{"compound": "RaMgAsH", "space_group": "P3m1, No. 156", "method": "r2SCAN meta-GGA", "calculated band gap Eg [eV]": 2.32}
{"compound": "CdZnTe2", "space_group": "Pmc21", "system": "+1.5% shear strain between [100] and [001]", "method": "PET-MAD-S 1.6 (machine-learned potential)", "energy relative to the unstrained structure [meV per atom]": 0.289, "shear stress [GPa]": 0.201}
{"compound": "YGe2NbO8", "space_group": "I-4m2, No. 119", "method": "PET-OMat-S (machine-learned potential)", "remark": "without LO-TO splitting", "top zone-centre optical mode [cm⁻¹]": 844}
{"compound": "TaCuGe2", "space_group": "P4/nmm, No. 129", "method": "optB88-vdW", "volume [Å3/atom]": 15.7}
{"compound": "ZnSn4Se5", "space_group": "I4, No. 79", "method": "PET-MAD-S 1.6 (machine-learned potential)", "remark": "without LO-TO splitting", "top zone-centre optical mode [cm⁻¹]": 165}
{"compound": "ZrIrGe", "space_group": "P-6m2, No. 187", "method": "DFT (PBEsol)", "remark": "without LO-TO splitting", "top zone-centre optical mode [cm⁻¹]": 242}
{"compound": "CsRbV2N4", "space_group": "F-43m, No. 216", "system": "+1% axial strain in the [110] direction", "method": "DFT-LDA", "volume [Å3/atom]": 17.3}
{"compound": "Be2Cd2Se3S", "space_group": "Cm, No. 8", "system": "cell parameters taken from Be2Zn2Se3S", "method": "r2SCAN meta-GGA", "mean nearest-neighbor separation [angstrom]": 2.210, "mean Cd-site bond distance (CN = 4) [angstrom]": 2.512}
{"compound": "InBiS", "space_group": "C2/m, No. 12", "method": "rVV10", "volume [Å3/atom]": 30.6}
{"compound": "Ta2W4Mo", "space_group": "R-3m, No. 166", "method": "r²SCAN+SOC", "density of states within about 0.2 eV of the Fermi energy [states/eV per atom]": 0.358}
{"compound": "TaIrCoAl", "space_group": "P4mm, No. 99", "method": "DFT (PBEsol)", "mass per unit volume [g/cm3]": 14.10, "mean nearest-neighbor separation [angstrom]": 2.543, "lattice constant a [angstrom]": 2.842, "c-axis length [angstrom]": 6.695, "mean Ir-site bond distance (CN = 14) [angstrom]": 2.819}
{"compound": "TaIr5Al4", "space_group": "P4/mmm", "method": "r2SCAN meta-GGA", "density of states within about 0.2 eV of the Fermi energy [states/eV per atom]": 0.184}